When a Ga atom (bonded to 4 O; 3.22 Å from the defect) at an O vacancy (charge 0; the missing O was bonded to 2 In and 1 Zn; nearest metals In at 1.6 Å, In at 1.7 Å, Zn at 2.2 Å, Ga at 3.2 Å and Zn at 3.3 Å) in InGaZnO4 (amorphous, low density, 5.24 g/cm³) is calculated with HSE06 on r2SCAN geometries (remark: such values missed their lab check; a learned potential made the glass), the quadrupole coupling C_Q of ⁷¹Ga is 26.9 MHz.